{"compound": "O vacancy with 2 N in place of 2 O beside it near the interface of amorphous Al2O3 on amorphous InGaZn4O7", "system": "0.1 Å into the a-Al2O3 from interface 1", "method": "HSE", "remark": "one site in one model; a metastable level; involves a charge at which two N have bonded as N2 or its anion; the defect moves or rebonds away from this site; includes a wider rearrangement of the stack; this method missed its lab check", "(+3/+2) charge transition level above the VBM of amorphous InGaZn4O7 [eV]": 1.99}
{"compound": "Mg replacing Hf near the interface of an amorphous HfO2 layer on amorphous InGaZn4O7", "system": "distance to interface 1 = 0.7 Å, in a-HfO2, O coordination number 5", "method": "HISS", "remark": "one site in one model; involves a charge at which the stack's own anions bond to each other; not converged with the cell's size; the same calculation in HSE06 missed its lab check", "(+2/0) charge transition level above the VBM of amorphous InGaZn4O7 [eV]": 2.02, "(0/-2) charge transition level above the VBM of amorphous InGaZn4O7 [eV]": 2.20}